DFT results

Formula  Case  Functional  Remark  Highest Hirshfeld spin population on one diethylamido ligand  OH ligand Hirshfeld spin population
gaseous As(NEt2)2(OH)⁻  doublet, anion of: bis(diethylamino)(hydroxy)arsine  ωB97X-D3(BJ)  the ion is at best metastable  0.15  0.11